formula & case & theory & remark & Gibbs free energy of the second intermediate (bond intact, new non-water ligand on the metal) relative to the separated reactants at 25 °C [kJ/mol] \\
\hline
wet-etch step in which HCl in water breaks the Ti-O bond of the TiO2 cluster model TiF3-OTi(OH)3 & via initial addition of the incoming ligand to the metal, 1 M etchant as a preformed complex, 3 added explicit waters & PBE0-D3(BJ)/SMD//B3LYP-D4 & this method missed its lab check; a structure keeps a stray imaginary mode; includes the metal's uptake of water; the metal may hold too few waters; forms with a further bridge, which can be much lower, were left out & -4.4 \\